DFT results

Compound; Symmetry; Case; Theory; Remark; Principal ²⁷Al hyperfine value (smallest in size) [MHz]; Principal ²⁷Al hyperfine value (middle in size) [MHz]; Principal ²⁷Al hyperfine value (largest in size) [MHz]
wurtzite AlN; P63mc; Ni on Al's site, charge +1, spin 1, about C3v symmetry, nucleus: Al with 4 N at 1.88 to 1.90 Å, 3.14 Å from the atom with the most spin, mean of 6 alike; HSE; "may be spin-contaminated; the isotropic part lacks core polarization"; 0.86; 1.41; 4.15